First-principles data

Compound, Space group, System, Theory, Remark, Result
chalcopyrite GaCuTe2, -, "ruthenium-for-copper substitution (Ru_Cu), substituted fraction x = 1/10", PBEsol, "doubtful: the moment doesn't fit the electron count, so bands are partly filled on this k-mesh", cell spin magnetic moment 2.185 Bohr magnetons; max. atomic spin moment m_s 1.024 Bohr magnetons
alpha-CaF2, -, "oxygen-for-fluorine substitution (O_F), 6.25% O substitution", PBEsol, -, cell spin magnetic moment 1 Bohr magnetons; max. atomic spin moment m_s 0.834 Bohr magnetons
In5Ga2PSb6, Cm, "neutral Ga vacancy (site 1 of 2), 42-atom cell", PBEsol, "doubtful: the moment doesn't fit the electron count, so bands are partly filled on this k-mesh", cell spin magnetic moment 0.733 Bohr magnetons; max. atomic spin moment m_s 0.084 Bohr magnetons
full-Heusler AuBa2Sb, -, "neutral gold antisite on the antimony site (Au_Sb), supercell of 32 atoms", r2SCAN, doubtful, cell spin magnetic moment 2 Bohr magnetons